Simulation summary

Formula & Space group & Case & Method & Result & experimental value \\
\hline
SnCdI$_3$Br & Cm & two-dimensional crystal, 2-layer & PBE0@PBE & calculated E$_g$ 3.11 eV & - \\
PtSnSe$_4$ & C2/m & two-dimensional crystal, 2-layer & vdW-DF-cx & EA 4.93 eV & - \\
Mg2Zn2SiGeS8 & C2/m & Li substituting for Zn, 1 in 4 & r2SCAN & substitutional energy 0.15 eV & - \\
famatinite Ga$_{0.75}$Al$_{0.25}$As & - & neutral As$_{Al}$ defect, supercell of 40 atoms & HSE06@PBE & calculated maximum bandgap in the neighbourhood of the Fermi energy 0.699 eV; calculated E$_{LUMO}$ − E$_{HOMO}$ 0.593 eV & Ga0.75Al0.25As (alloy, F-43m): band gap 1.81 eV (film, 300 K, direct, reflectivity) \\